DFT results

Calculations on the etch step (*O)2SiCl2 + HF(g) → (*O)SiCl2F + *OH (HF breaking the Si-O back bond; once the site has reacted with 1 HCl) on Cl/α-cristobalite SiO2(101) at a coverage of 4.9 nm⁻² (supercell cross-section 1.63 nm²) with transition-state theory on HSE06-D3(BJ)//r2SCAN+rVV10 with a ωB97M-V cluster correction (remark: r2SCAN+rVV10 missed its lab check on barriers) yield a log10(r/s⁻¹) for barrier crossing per vacant site from the gas at 1 Torr and 25 °C of -18.1, a log10(r/s⁻¹) for barrier crossing per vacant site from the gas at 1 Torr and 250 °C of -9.5, a log10(r/s⁻¹) for barrier crossing per vacant site from the gas at 1 Torr and 600 °C of -4.8 and a log10 of the rate constant in s⁻¹ for passage from the adsorbed state through the TS at 25 °C of -11.2.